r2SCAN run on trigonal ZrSi₂N₄ in P-3m1, No. 164 finished: energy released on reaction with solid Cu = 0.00 eV per Cu atom, weight gain in the first step of copper uptake = 0.0 %
r2SCAN run on monoclinic Ta₂N₃F in P2₁, No. 4 finished: energy released on reaction with solid Cu = 0.00 eV per Cu atom, weight gain in the first step of copper uptake = 0.0 %